Computed values

Q: What does r2SCAN meta-GGA give for ZrFeP (P6̄2m)?
A: The mean Bader charge (Zr) is 1.56 e, the mean Bader charge (Fe) is 0.01 e and the mean Bader charge (P) is -1.57 e.

Q: What does r2SCAN meta-GGA give for Ta₂NiRh₅ (Pbam)?
A: The mean Bader charge (Ta) is 1.56 e, the mean Bader charge (Ni) is -0.18 e and the mean Bader charge (Rh) is -0.59 e.

Task: estimate the r2SCAN meta-GGA result for Sr₂AgGa (P4/mmm).
Answer: mean Bader charge (Sr) 1.28 e, mean Bader charge (Ag) -1.20 e and mean Bader charge (Ga) -1.36 e

Task: estimate the r2SCAN meta-GGA result for Ca₉In₄ (I4/m).
Answer: mean Bader charge (Ca) 1.23 e and mean Bader charge (In) -2.69 e